Computed values

We ran r2SCAN+D3(BJ)+SOC on the lanthanum silver silicide LaAg$_{2}$Si$_{2}$ in I4/mmm and found that its near-Fermi-level density of states (DOS, window half-width ≈ 0.2 eV) is 0.243 states/eV per atom.
We ran r²SCAN on the V-W-Rh-Pt compound VWRhPt in Pmmm and found that its near-Fermi-level density of states (DOS, window half-width ≈ 0.4 eV) is 0.588 states/eV per atom.
When CaCuAl in P31m is calculated with r²SCAN, the lattice parameter a is 7.022 Å and the c is 4.175 Å.
We ran HSE06 on a neutral vacant Sr site (Va$_{\mathrm{Sr}}$) in Sr$_{2}$LaSbO$_{6}$ in P2$_{1}$/c (40 atoms per supercell, pure elements as reference) (remark: doubtful: it includes the strain energy of another functional's geometry) and found that its E$_{form}$ is 9.72 eV.
We ran HISS on an isolated sheet of ThOHCl in R$\bar{3}$m (thickness 1 layer) and found that its calculated VBM–CBM gap is 6.26 eV.
When a (100) slab of PdCs2I2Cl4 in I4/mmm, no. 139 (thickness t = 16.1 Å) is calculated with HSE06, the mean nearest-neighbor separation is 2.693 Å, the separation of the film's two opposite outermost atomic planes is 15.30 Å and the minimum interatomic distance is 2.299 Å.
When a neutral vacant La site (Va$_{\mathrm{La}}$) (14-fold site) in La$_{3}$GeN in C2/m (30 atoms per supercell, pure elements as reference) is calculated with r²SCAN, the E$_{form}$ is 1.07 eV.
We ran PBEsol on the (010) surface of CsC in Pnma (9.8 Å film) (remark: doubtful: the cells may differ in a second way, such as a distortion that only some of them made, so their differences needn't come from the stated change) and found that its surface energy per unit area is 0.20 J m⁻².
We ran r²SCAN on a neutral vacant Ni site (Va$_{\mathrm{Ni}}$) (site 2 of 2) in Pd$_{2}$Ni$_{3}$GeSi$_{3}$ in Amm2 (periodic cell with 36 atoms) and found that its near-Fermi-level density of states (DOS, window half-width ≈ 0.4 eV) is 0.353 states/eV per atom.
When O on the P site (O$_{\mathrm{P}}$) (3-fold site) in vanadium nickel phosphide VNiP in P$\bar{6}$2m (sublattice concentration 1/9) is calculated with HSE06, the near-Fermi-level density of states (DOS, window half-width ≈ 0.4 eV) is 0.496 states/eV per atom.
When a (11$\bar{2}$0) slab of Co-Cu compound Co$_{3}$Cu (≈7-Å-thick layer, film plane {110} in the underlying cubic frame) is calculated with PBEsol, the WF is 4.46 eV.
We ran PBEsol0 on a neutral vacant In site (Va$_{\mathrm{In}}$) (site 5 of 7) in In$_{7}$GaAsSb$_{7}$ in P1 (periodic cell with 48 atoms) and found that its calculated energy gap between occupied and unoccupied states is 0.000 eV.
We ran HSE06 on Se substituting for C (site 2 of 2) in Lu4B3C4 in P2/m (1 in 16) (remark: doubtful: the cells may differ in a second way, such as a distortion that only some of them made, so their differences needn't come from the stated change) and found that its near-Fermi-level density of states (DOS, window half-width ≈ 0.4 eV) is 0.140 states/eV per atom.
When the (0 0 1) face of Mg-In-Sn compound Mg$_{5}$In$_{2}$Sn$_{2}$ in C2/m (12.4 Å thick film) is calculated with SOGGA, the near-Fermi-level density of states (DOS, window half-width ≈ 0.2 eV) is 0.408 states/eV per atom.
We ran HISS on Y on the Ta site (Y$_{\mathrm{Ta}}$) in LaTaO$_{4}$ (lanthanum orthotantalate) in Cmc2$_{1}$ (sublattice concentration 1/4) and found that its calculated largest energy gap near the Fermi level is 5.945 eV and its calculated energy gap between occupied and unoccupied states is 5.945 eV.
We ran PBEsol on the (10$\bar{1}$0) face of Ca$_{2}$Cu$_{4}$SiGe in P$\bar{3}$m1 (7.1 Å thick film) and found that its surface energy per unit area is 1.41 J m⁻².
We ran MACE-MPA-0 (machine-learned potential) on a neutral Sr vacancy (site 1 of 2) in Sr2RuGa in R3m (28-atom cell, from the pure elements) and found that its E$_{form}$ is 1.91 eV.
We ran HSE06 on the (110) surface of Cu2HgGeSe2Te2 in Fmm2 (8.9 Å film) (remark: doubtful: it includes the strain energy of another functional's geometry) and found that its surface energy per unit area is 0.47 J m⁻².
When a neutral vacant Au site (Va$_{\mathrm{Au}}$) in Hf-Au-Ag compound HfAuAg in I4mm (27 atoms per supercell, pure elements as reference) is calculated with HSE06 (remark: doubtful: it includes the strain energy of another functional's geometry), the E$_{form}$ is 2.01 eV.
We ran HSE06 on a neutral La-on-Pt antisite defect (La$_{\mathrm{Pt}}$) (site 1 of 3) in lanthanum platinum tin silicide La$_{2}$Pt$_{4}$SnSi$_{3}$ in P$\bar{4}$m2 (periodic cell with 30 atoms) and found that its near-Fermi-level density of states (DOS, window half-width ≈ 0.4 eV) is 0.359 states/eV per atom.
When a neutral Al-on-Ti antisite defect (Al$_{\mathrm{Ti}}$) in titanium aluminum nitride TiAl$_{3}$N$_{4}$ in I4/mmm (periodic cell with 40 atoms) is calculated with r²SCAN, the average outward relaxation of the first-neighbor shell around the defect is -0.059 Å and the max. displacement of host atoms is 0.062 Å.
We ran WC on a neutral Ta-on-Na antisite (4-fold site) in NaTaO3 in Cmcm (40-atom cell) (remark: doubtful: the moment doesn't fit the electron count, so bands are partly filled on this k-mesh) and found that its total spin magnetic moment of the cell is 1.71 Bohr magnetons and its highest spin magnetic moment among all atomic sites is 1.253 Bohr magnetons.
We ran PBEsol on the (0 0 1) face of titanium niobium silicide Ti$_{2}$NbSi$_{6}$ in C222 (19.7 Å thick film) and found that its WF is 3.84 eV.
We ran LDA on the V-Cu-Ga compound V$_{2}$CuGa in P2$_{1}$/m (remark: doubtful: it includes the strain energy of another functional's geometry) and found that its ΔE$_{f}$ is -0.10 eV per atom.
We ran LDA on the (1 0 0) face of AuAsO$_{4}$ in I$\bar{4}$ (9.0 Å thick film) and found that its conduction band minimum below the vacuum level is 6.47 eV.
When Ag on the Al site (Ag$_{\mathrm{Al}}$) in zinc aluminate spinel in Fd$\bar{3}$m (sublattice concentration 1/8) is calculated with DD-RSH-CAM, the calculated energy gap between occupied and unoccupied states is 4.126 eV, the total spin magnetic moment of the cell is 2 Bohr magnetons and the highest spin magnetic moment among all atomic sites is 0.921 Bohr magnetons.
When a neutral Pt vacancy (next to 4 Hf and 8 Pt) in ScHfPt6 in P4/mmm (32-atom cell) is calculated with SOGGA (remark: doubtful), the near-Fermi-level density of states (DOS, window half-width ≈ 0.4 eV) is 0.436 states/eV per atom.
We ran PBEsol on a neutral vacant Si site (Va$_{\mathrm{Si}}$) (site 8 of 9) in Sn$_{4}$GeSi$_{9}$ in Cm (42 atoms per supercell, pure elements as reference) (remark: doubtful: a label or description may not fit the structure that was computed) and found that its E$_{form}$ is 1.07 eV.
When the La-Co-Cu compound La$_{8}$CoCu$_{2}$ in C2/m is calculated with PBEsol, the near-Fermi-level density of states (DOS, window half-width ≈ 0.4 eV) is 1.187 states/eV per atom.
We ran PET-OMat-S (machine-learned potential) on Ag7Al in I4/mmm and found that its bulk elastic modulus is 91 GPa.
When Li$_{2}$HfCl$_{6}$ (lithium hexachlorohafnate) in R$\bar{3}$ is calculated with vdW-DF2 (remark: doubtful), the electron band mass is 2.88 m_e.
We ran PBEsol on the zirconium tungsten boride ZrW$_{6}$B$_{7}$ in P$\bar{1}$ (two dopants in close proximity) (remark: doubtful) and found that its binding energy E$_{b}$ of the defect pair (negative for attraction) is 0.101 eV.